First-principles data

When the (11-20) surface of Y3Sb2Se (P-3m1) (6.4 Å film) is calculated with HSE, the theoretical VBM–CBM gap is 0.00 eV.
When the (001) surface of Pd<sub>4</sub>Ag<sub>5</sub> (I4/mmm) (6.0 Å slab) is calculated with SOGGA, the theoretical VBM–CBM gap is 0.00 eV.
When the (101) surface of ScHf4Rh5 (P4/mmm) (6.3 Å film) is calculated with HSE, the theoretical VBM–CBM gap is 0.00 eV.
When the (100) surface of ZrAsS (Immm) (8.9 Å slab) is calculated with LDA, the theoretical VBM–CBM gap is 0.00 eV.
We ran GGA-PBEsol on Be<sub>2</sub>Cd<sub>2</sub>SnPb<sub>3</sub>As<sub>8</sub> (C2) and found that its theoretical VBM–CBM gap is 0.00 eV.
When the (001) surface of HfVO<sub>4</sub> (P2<sub>1</sub>/c) (4.9 Å slab) is calculated with GGA-PBEsol, the theoretical VBM–CBM gap is 0.00 eV.
We ran r²SCAN on Mo<sub>2</sub>InGaO<sub>8</sub> (C2) and found that its theoretical VBM–CBM gap is 0.22 eV.
When the (100) surface of CsLiCdTe<sub>2</sub> (I-4m2) (6.9 Å slab) is calculated with N12-SX, the theoretical VBM–CBM gap is 2.06 eV.